Within r²SCAN+D3(BJ), AlGaN2 (P2_1/m) is found to have a Ga-site bond length averaged over the 2 nearest neighbours of 2.089 Å.